Computed values

Q: What does transition-state theory on rev-vdW-DF2//r2SCAN+rVV10 give for the reaction O-[C5H10F3Si]* + Hf(NMe2)4 → O-Hf(NMe2)3* + [C5H10F3Si]NMe2 (Hf(NMe2)4 = tetrakis(dimethylamido)hafnium) at a full inhibitor layer of (dimethylamino)dimethyl(3,3,3-trifluoropropyl)silane (bound by SiMe2(C2H4CF3)(NMe2) + H* → SiC5H10F3* + C2H7N; 1.7 per nm²), less one molecule per cell, on amorphous HfO2 with 6.7 OH per nm² (1.19 nm² cell, gas at 10 Pa) (remark: not checked against measurements; an unconfirmed saddle; one patch of a glass that a learned potential made; with estimated vibrations)?
A: The log10 of the first-order rate constant for reaction of the adsorbed species, in s⁻¹, at 250 °C is -4.9.